Simulation summary

r2SCAN meta-GGA run on Cd2HgS2Te [I-4m2] finished: volume = 29 Å³/atom